r2SCAN+rVV10 predicts that a free-standing (001) slab of polar orthorhombic (Pca21) HfO₂ with 6 cation layers (biaxially strained by -3%, positive and negative faces capped with OH⁻ and H⁺ respectively, 1 of each per 25 Å² cell, polar axis [001]) (remark: not checked against measurements; sensitive to the arrangement of H; the k-mesh can miss a band edge) has an electron affinity (EA) based on the bulk conduction band edge, on the face with positive polarisation charge of 1.87 eV and an electron affinity (EA) based on the bulk conduction band edge, on the face with negative polarisation charge of 2.45 eV. HSE06 on r2SCAN+rVV10 geometries predicts that a free-standing (010) slab of polar orthorhombic (Pca21) Hf₀.₅Zr₀.₅O₂ with 7 cation layers (polar c axis, layer-by-layer Hf/Zr ordering, no adsorbates) (remark: not checked against measurements; the k-mesh can miss a band edge) has an E_vac − E_CBM(bulk) at the surface with the higher vacuum level of 2.82 eV and an E_vac − E_CBM(bulk) at the face with the lower vacuum level of 2.75 eV.